We ran SG4 on Ru3Si3WZr2 (Amm2) (ε_biax = -1.5% in the (001) plane) and found that its cell volume per atom is 14.7 Å^3/atom.
We ran HSE06 on Cu3Pb3Se5Te (P3m1) and found that its theoretical Eg is 0.00 eV.
We ran HSE06 on GaPd2SbTi2 (Pmn21) and found that its ΔE vs. I-42d order is 4.177 meV/atom.
We ran HSE06 on GeO4Ti (I-4m2) and found that its theoretical Eg is 4.13 eV.